Calculated properties

CaCl₂ in Fm-3m, No. 225 by r2SCAN → shear modulus 15 GPa, Young's modulus 40 GPa
Y₃NiBS₇ in P6₃, No. 173 by r2SCAN → density 4.06 g/cm³, energy above competing phases 7 meV/atom, cohesive energy 5.34 eV/atom
monoclinic CoAs₂, NM calculation by r2SCAN+rVV10 → density 7.61 g/cm³, cohesive energy 4.01 eV/atom [measured: CoAs2 (P21/c): density = 7.2 g/cm³]
Ti₄Mn₄Al in R-3, No. 148 by PBEsol → density 6.20 g/cm³, energy above competing phases 63 meV/atom, states at Fermi level 1.02 per eV per atom
ordered Mg₀.₅Hg₀.₅Se in I-42d, No. 122, (100)-oriented surface by r2SCAN+rVV10 → surface energy 0.49 J/m²
Ti₃MnFe₄Co₄AlSi₃ in P4/mmm, No. 123 by r2SCAN (remark: the magnetic order is undecided) → net moment 0.38 μB per atom
Cu₉Ge in P-1, No. 2 by r2SCAN → density 9.09 g/cm³, energy above competing phases 3 meV/atom, cohesive energy 3.89 eV/atom, states at Fermi level 0.28 per eV per atom
NiPd3O4 in P2/m by r2SCAN+U+rVV10 → density 7.94 g/cm³, states at Fermi level 0.238 per eV per atom
TiMo2N4 in C2/m by derived from VASP (r2SCAN) and from the RPA on formation and cohesion (on r2SCAN's orbitals) → disagreement between the RPA's formation energy and the functional's 0.20 eV per atom
Sc(AsF₆)F₂ in P4₂/m, No. 84 by r2SCAN+rVV10 → volume 19.6 Å³ per atom
CoPd₂ZrO₆ in C2/c, No. 15 by r2SCAN+U → calculated least direct gap 0.34 eV
VWCu2 in P-3 by r2SCAN → volume 13.1 Å³ per atom
Al₂O(P₂O₇) in Imm2, No. 44 by DD-RSH-CAM → calculated excess of the least direct gap over the band gap by DD-RSH-CAM 0.08 eV
IrV2O5 in P1 by r2SCAN+U → density 7.31 g/cm³, energy above competing phases 144 meV/atom
Ag₂ZnCoS₃ in Cc, No. 9 by r2SCAN+rVV10 → largest atomic moment 2.24 μB, magnetisation 0.00 T, lead of parallel spins over the best other order -39 meV per magnetic atom
CaSnGe₂Se₄ in P4/mmm, No. 123, start: HSE06 by G0W0@HSE06 with spin-orbit coupling → margin of the class by G0W0 0.13 eV, inversion energy by G0W0 (negative if inverted) -1.09 eV, lasting inversion energy by G0W0 -0.13 eV
RuIrO₅ in C222₁, No. 20 by r2SCAN+U+rVV10 → net moment 0.00 μB per atom
Li₂SiTeO₆ in R3, No. 146 by r2SCAN → calculated band gap 4.38 eV
Ca2SiO4 in I-42d, (110) surface by r2SCAN → surface energy 1.05 J/m²
Sr₇LaTi₆V₂N₁₆ in P4mm, No. 99, double counting: fixed, bands: pbesol, kelvin: 600 by PBEsol+DMFT at 600 K with a fixed double counting → magnetic ions' share of the states at the poorer edge of the gap by DMFT, taken as 0 if there is no gap or a wide band sets it 0.00 %
Mo7B2 in P4/mbm by r2SCAN → density 9.27 g/cm³, energy above competing phases 312 meV/atom, cohesive energy 5.68 eV/atom, states at Fermi level 0.90 per eV per atom
BTe in P-3, No. 147 by r2SCAN+rVV10 → energy of formation 0.10 eV per atom
Ti₂Fe₃Al in Cmcm, No. 63 by r2SCAN → largest atomic moment 2.32 μB, magnetisation 0.53 T, size of the spin polarisation at Fermi level 22 %
CrNbO₅ in P-1, No. 2 by r2SCAN+U+rVV10 → volume 10.7 Å³ per atom
MnPt₂AsF₃ in Imma, No. 74 by r2SCAN+rVV10 → energy of formation -1.65 eV per atom
Lu₂SnO₄ in P2/c, No. 13 by r2SCAN+rVV10 → volume 14.7 Å³ per atom
MnPoO₃ in Pnma, No. 62 by r2SCAN+U → bulk modulus 109 GPa
YIn₃O₆ in P6/mmm, No. 191 by r2SCAN → volume 13.6 Å³ per atom
Ti₉N in R-3m, No. 166 by r2SCAN → energy of formation -0.39 eV per atom
TiFe₄Be₈ in I4/mmm, No. 139 by r2SCAN → density 4.60 g/cm³, energy above competing phases 80 meV/atom, cohesive energy 4.30 eV/atom, states at Fermi level 0.34 per eV per atom
ScNiSb in F-43m, No. 216 by r2SCAN → shear modulus 7 GPa, Young's modulus 20 GPa
TaNi₉Ga₂ in P4/mmm, No. 123, (113)-oriented surface by r2SCAN → work function 4.94 eV